Simulation summary

Hf2 Se3 Ta1 Te3 in P3m1, No. 156, neutral Hf vacancy (V$_{\mathrm{Hf}}$) (next to 6 Te), 36-atom supercell, elemental reference states | PET-OMat-S (machine-learned potential) (remark: doubtful: it includes the strain energy of another functional's geometry) | ΔE$_f$: 3.78 eV
ordered Cd$_{0.6}$Hg$_{0.4}$Te in Cm, No. 8, neutral Hg vacancy (V$_{\mathrm{Hg}}$) (site 1 of 2), 30-atom supercell, elemental reference states | hybrid DFT (HSE06) (remark: doubtful: it includes the strain energy of another functional's geometry) | ΔE$_f$: 2.68 eV
Li1 Mn2 Se6 Zr1 in P$\bar{3}$m1, No. 164, neutral antisite Zr on the Se sublattice (Zr$_{\mathrm{Se}}$) (next to 3 Li and 3 Mn), 30-atom supercell, elemental reference states | r2SCAN+rVV10 | ΔE$_f$: 2.57 eV
ordered In$_{0.75}$Al$_{0.25}$As in R3m, No. 160, neutral As vacancy (V$_{\mathrm{As}}$) (site 6 of 8), 48-atom supercell, elemental reference states | DFT-LDA (remark: doubtful: it includes the strain energy of another functional's geometry) | ΔE$_f$: 2.54 eV
Al1 Mo5 Pt1 Ti1 in Pmm2, No. 25, neutral Pt vacancy (V$_{\mathrm{Pt}}$), 32-atom supercell, elemental reference states | SevenNet-0 (machine-learned potential) | ΔE$_f$: 3.24 eV
Hf2 Pt2 Sc1 in P4/mbm, No. 127, neutral Pt vacancy (V$_{\mathrm{Pt}}$), 30-atom supercell, elemental reference states | DFT (PBEsol) | ΔE$_f$: 3.37 eV
Pt6 W1 Zn1 in P4/mmm, No. 123, neutral W vacancy (V$_{\mathrm{W}}$), 32-atom supercell, elemental reference states | hybrid DFT (HSE06) (remark: doubtful: it includes the strain energy of another functional's geometry) | ΔE$_f$: 1.15 eV
Ga2Al2P3As in Cmm2, neutral P-on-As antisite, 32-atom cell, from the pure elements | hybrid DFT (HSE06) (remark: doubtful: it includes the strain energy of another functional's geometry) | ΔE$_f$: -0.21 eV
Al3 In3 P4 Sb2 in P1, No. 1, neutral O in an interstitial position (O$_{\mathrm{i}}$), 24-atom supercell, elemental reference states | rev-vdW-DF2 (remark: doubtful: it includes the strain energy of another functional's geometry) | ΔE$_f$: -1.96 eV
Bi1 Ca1 Na3 Sb2 Sr2 in Amm2, No. 38, neutral antisite Sr on the Ca sublattice (Sr$_{\mathrm{Ca}}$), 36-atom supercell, elemental reference states | PET-OMat-S+D3(BJ) (machine-learned potential) | ΔE$_f$: -0.14 eV
Al5 S8 Zn1 in I$\bar{4}$m2, No. 119, neutral antisite Zn on the S sublattice (Zn$_{\mathrm{S}}$) (next to 3 Al and 1 Zn), 28-atom supercell, elemental reference states | hybrid DFT (HSE06) (remark: doubtful: it includes the strain energy of another functional's geometry) | ΔE$_f$: 4.52 eV
CuAsSe in Pnma, neutral Se vacancy, 24-atom cell, from the pure elements | hybrid DFT (HSE06) (remark: doubtful: it includes the strain energy of another functional's geometry) | ΔE$_f$: 1.85 eV
N8 Sc5 Y3 in Cm, No. 8, neutral N self-interstitial (N$_{\mathrm{i}}$), 32-atom supercell, elemental reference states | DFT-LDA (remark: doubtful: it includes the strain energy of another functional's geometry) | ΔE$_f$: 1.39 eV
Co2NiCuAl4 in P4/mmm, neutral Al vacancy, 32-atom cell, from the pure elements | SevenNet-l3i5 (machine-learned potential) | ΔE$_f$: 2.29 eV
Bi1 C4 Y8 in C2/m, No. 12, neutral Y self-interstitial (Y$_{\mathrm{i}}$), 26-atom supercell, elemental reference states | DFT (PBEsol) | ΔE$_f$: 3.52 eV
C5 Sc8 in C2/m, No. 12, neutral C vacancy (V$_{\mathrm{C}}$) (site 1 of 3), supercell of 26 atoms, under scandium-rich conditions | DFT (PBEsol) | ΔE$_f$: -0.58 eV
Eu2 O2 S1 in P$\bar{3}$m1, No. 164, neutral Cu in an interstitial position (Cu$_{\mathrm{i}}$), 30-atom supercell, elemental reference states | DFT (r2SCAN) | ΔE$_f$: -0.01 eV
Be2Zn3Se5 in R3m, neutral Se vacancy (site 4 of 5), 40-atom cell, from the pure elements | hybrid DFT (HSE06) | ΔE$_f$: 5.28 eV
ordered CuIn$_{0.75}$Al$_{0.25}$O$_2$ in C2/m, No. 12, neutral Cu vacancy (V$_{\mathrm{Cu}}$) (2-fold site), 32-atom supercell, elemental reference states | MACE-MPA-0+D3(BJ) (machine-learned potential) | ΔE$_f$: 0.76 eV
S1 Se1 W1 in Pmma, No. 51, neutral Se self-interstitial (Se$_{\mathrm{i}}$), 24-atom supercell, elemental reference states | rev-vdW-DF2 (remark: doubtful: it includes the strain energy of another functional's geometry) | ΔE$_f$: 2.98 eV
Cu2 Ru1 Sc8 in P$\bar{1}$, No. 2, neutral Sc self-interstitial (Sc$_{\mathrm{i}}$), 33-atom supercell, elemental reference states | DFT-LDA (remark: doubtful: it includes the strain energy of another functional's geometry) | ΔE$_f$: 1.73 eV
Ca2 Ir3 Si1 in R$\bar{3}$m, No. 166, neutral Si vacancy (V$_{\mathrm{Si}}$), 24-atom supercell, elemental reference states | MACE-MPA-0 (machine-learned potential) | ΔE$_f$: 2.79 eV
Ca2 Mg9 Sr1 in R$\bar{3}$m, No. 166, neutral antisite Sr on the Mg sublattice (Sr$_{\mathrm{Mg}}$) (site 2 of 3), 48-atom supercell, elemental reference states | r2SCAN+D3(BJ)-ATM | ΔE$_f$: 0.79 eV
Ni1 Pt4 in I4/m, No. 87, neutral Ni vacancy (V$_{\mathrm{Ni}}$), supercell of 30 atoms, under platinum-rich conditions | DFT (r2SCAN) (remark: doubtful) | ΔE$_f$: 0.76 eV
Ag2 Ga1 Mg6 in P$\bar{3}$m1, No. 164, neutral antisite Ga on the Ag sublattice (Ga$_{\mathrm{Ag}}$), 36-atom supercell, elemental reference states | r2SCAN+SOC (remark: doubtful: it includes the strain energy of another functional's geometry) | ΔE$_f$: 0.24 eV
Au1 In1 Sn1 in F$\bar{4}$3m, No. 216, neutral antisite In on the Au sublattice (In$_{\mathrm{Au}}$), 24-atom supercell, elemental reference states | optB88-vdW (remark: doubtful: it includes the strain energy of another functional's geometry) | ΔE$_f$: 1.20 eV
Cu1 Rh4 Zn3 in I4/mmm, No. 139, neutral Cu vacancy (V$_{\mathrm{Cu}}$), 32-atom supercell, elemental reference states | BEEF-vdW (remark: doubtful: it includes the strain energy of another functional's geometry) | ΔE$_f$: 1.23 eV
Al2 La1 Y1 in Fm$\bar{3}$m, No. 225, neutral antisite Y on the La sublattice (Y$_{\mathrm{La}}$), 32-atom supercell, elemental reference states | OFR2 (remark: doubtful: it includes the strain energy of another functional's geometry) | ΔE$_f$: 0.08 eV
HfRhPtZn in I-4m2, neutral Pt vacancy, 32-atom cell, from the pure elements | DFT (r2SCAN) | ΔE$_f$: 3.10 eV
Ge5 Se2 Sn2 Te5 in Cm, No. 8, neutral antisite Sn on the Ge sublattice (Sn$_{\mathrm{Ge}}$) (site 4 of 5), 42-atom supercell, elemental reference states | r2SCAN+SOC (remark: doubtful: it includes the strain energy of another functional's geometry) | ΔE$_f$: -0.37 eV
Ag2 Ru1 V1 in P4/nmm, No. 129, neutral antisite vanadium on the Ru sublattice, 32-atom supercell, elemental reference states | DFT (r2SCAN) | ΔE$_f$: 0.77 eV
ordered In$_{0.4}$Ga$_{0.6}$P$_{0.8}$As$_{0.2}$ in Cm, No. 8, neutral In vacancy (V$_{\mathrm{In}}$) (next to 4 P), 30-atom supercell, elemental reference states | PET-OMAD-S (machine-learned potential) | ΔE$_f$: 3.80 eV